DFT results

## InGaZnO4 in the amorphous state, Zn atom (bonded to 4 O; 3.45 Å from the defect) at an O vacancy (charge +2; the missing O was bonded to 1 In, 1 Ga and 1 Zn; nearest metals Ga at 2.1 Å, Zn at 2.1 Å, In at 2.5 Å, Ga at 3.0 Å and Zn at 3.4 Å)
LAK on r2SCAN geometries results
remark: such values missed their lab check; a learned potential made the glass
quadrupole coupling C_Q of ⁶⁷Zn: -19.5 MHz